We ran r²SCAN+D3(BJ) on VTiSe3Te [Cm] and found that its mean Ti-site bond distance (CN = 6) is 2.603 angstrom. When LiFeBr2I2 [C2] (+0.75% biaxial strain in the (001) plane) is calculated with r2SCAN meta-GGA (remark: doubtful), the hole effective mass (harmonic mean over directions) is 2.059 m_0. When CuGaOSe [P3m1] is calculated with MS2 (remark: doubtful: it includes the strain energy of another functional's geometry), the formation energy per atom is -0.57 eV/atom. When Co7Al [Fm-3m] (+2.25% biaxial strain in the (001) plane, other dimensions held) is calculated with PET-OMat-S (machine-learned potential), the energy relative to the unstrained structure is 12.15 meV atom⁻¹ and the mean in-plane normal stress in the tension-positive convention is 7.627 GPa. We ran PET-OMat-S (machine-learned potential) on rubidium dibromoiodate [R-3m] and found that its second-order elastic constant C11 is 5.41 GPa, its second-order elastic constant C12 is 5.03 GPa, its second-order elastic constant C13 is 6.48 GPa, its second-order elastic constant C33 is 13.53 GPa and its second-order elastic constant C44 is -0.92 GPa. When Ca2Ir4ZnPb3 [P-4m2] is calculated with TM, the atomic volume is 21.1 Å^3/atom. We ran r2SCAN meta-GGA on HfPtSi [P-62m] and found that its formation energy per atom is -1.12 eV/atom. When Ti3Cu [Pm-3m] is calculated with r2SCAN meta-GGA, the DOS within ~0.2 eV of E_F is 1.602 states/eV per atom and the avg. Fermi velocity v_F is 1.619 10⁵ m/s.